DFT results

When AgInSn in Amm2 is calculated with r2SCAN+SOC, the density of states within about 0.2 eV of the Fermi level is 0.371 states/eV per atom and the mean Fermi velocity is 10.31 10⁵ m/s. When CaCu4In in F-43m (ε_[001] = +1.5%, uniaxial) is calculated with v2-sregTM, the density of states within about 0.2 eV of the Fermi level is 0.470 states/eV per atom. We ran HSE on AuRu2Y3 in P4/mmm (ε_[100] = +3%, uniaxial) and found that its density of states within about 0.2 eV of the Fermi level is 0.439 states/eV per atom. We ran GGA-PBEsol on Al4NiSi in P4/mmm (at the lattice parameters of PtAl4Si) and found that its density of states within about 0.2 eV of the Fermi level is 0.343 states/eV per atom. We ran r2SCAN+SOC on AgAu2Mg2Y2Zn in P-4m2 and found that its density of states within about 0.2 eV of the Fermi level is 0.539 states/eV per atom. We ran optB88-vdW on Sn2GeSi in Pmm2 (at 2 GPa) and found that its density of states within about 0.2 eV of the Fermi level is 0.058 states/eV per atom. When Ag2Si2Sr in I4/mmm is calculated with r2SCAN+rVV10, the density of states within about 0.2 eV of the Fermi level is 0.285 states/eV per atom. We ran BEEF-vdW on CN4Nb3Ta2 in P-6m2 and found that its density of states within about 0.2 eV of the Fermi level is 0.312 states/eV per atom.